DFT results

crystal & space group & theory & remark & E$_f$ [eV per atom] & lab value \\
\hline
ordered ZnSe$_{0.5}$Te$_{0.5}$ & P3m1, trigonal & GGA-PBE & - & -0.6 & - \\
MoTaS$_3$Se & P3m1, trigonal & DFT-LDA & doubtful: it includes the strain energy of another functional's geometry & -1.1 & - \\
ZrGe5N8 & R-3m & DFT-LDA & - & -0.4 & - \\
LiCSe$_2$ & P2$_1$/c, monoclinic & GGA-PBEsol & - & -0.1 & - \\
ordered Hg$_{0.5}$Zn$_{0.5}$S & P3m1, trigonal & PBE+D3(BJ) & - & -0.5 & - \\
Ag$_3$Co & Pmmm, orthorhombic & GGA-PBEsol & - & 0.3 & - \\
ordered Mg$_{0.5}$Zn$_{0.5}$Fe$_2$O$_4$ & R3m, rhombohedral & PBE+U & - & -1.9 & - \\
Ga2InP2As & Imm2 & PET-OMat-S (machine-learned potential) & - & -0.3 & - \\
NbHf$_3$O$_8$ & P-4m2, tetragonal & DFT-LDA & - & -3.7 & - \\
Cd$_3$B$_2$Si$_3$C$_2$ & P-6m2, hexagonal & DFT-LDA & doubtful: it includes the strain energy of another functional's geometry & 0.8 & - \\
HgZn3Se2Te2 & Pm & GGA-PBEsol & - & -0.4 & - \\
BaSb$_2$ & P2$_1$/m, monoclinic & DFT-LDA & doubtful: it includes the strain energy of another functional's geometry & -0.7 & - \\
NbHfBa$_2$O$_6$ & P4/mmm, tetragonal & MACE-MPA-0 (machine-learned potential) & - & -3.2 & - \\
SnTiSr$_2$O$_6$ & P4/mmm, tetragonal & SevenNet-0 (machine-learned potential) & - & -2.7 & - \\
Gd$_2$SeP & R-3m, rhombohedral & GGA-PBEsol & - & -1.9 & - \\
bismuth disulfide & Pa-3, cubic & r2SCAN+D4 & - & -0.1 & - \\
Sn$_4$ZnNi & I4/mcm, tetragonal & GGA-PBE & - & 0.0 & - \\
InCsOS & Pmm2, orthorhombic & PBE+D3 & doubtful: it includes the strain energy of another functional's geometry & -1.1 & - \\
SbAlN2 & Cm & optB88-vdW & doubtful: it includes the strain energy of another functional's geometry & -0.5 & - \\
ordered Cd$_{0.5}$Zn$_{0.5}$In$_2$O$_4$ & F-43m, cubic & GGA-PBE & doubtful: it includes the strain energy of another functional's geometry & -1.5 & - \\
AuNaCl$_2$ & P4/mmm, tetragonal & GGA-PBE & - & -0.8 & - \\
PbGeTi$_2$O$_6$ & I4mm, tetragonal & MACE-MPA-0 (machine-learned potential) & - & -2.4 & - \\
ScZrPt4 & F-43m & GGA-PBEsol & - & -0.9 & - \\
NaBH4 & Cmcm & AM05 & doubtful: it includes the strain energy of another functional's geometry & -0.3 & NaBH4 (Fm-3m): formation enthalpy = -191.84 kJ/mol (single crystal, 298.15 K, solution calorimetry) \\